| Compound | Symmetry | Theory | Remark | ω_max(Γ) [cm⁻¹] |
|---|---|---|---|---|
| AgYTe₂ | P4̄2₁m, No. 113 | DFT-PBEsol | without LO-TO splitting | 177 |